First-principles data

We ran Stillinger-Weber (force field) on Zn$_8$SeS$_3$Te$_4$ in C2, #5 and found that its B$_0$ is 87 GPa.

We ran DFT-HSE06 on Ti$_6$Ge$_2$Pt in P$\bar{6}$2m, #189 and found that its elastic constant C$_{33}$ is 174.3 GPa, its elastic constant C$_{44}$ is 98.12 GPa, its ν$_{VRH}$ is 0.294, its isotropic aggregate V$_P$ is 5.908 km s⁻¹, its isotropic aggregate V$_S$ is 3.193 km s⁻¹ and its Debye temperature from elastic constants is 418.9 K.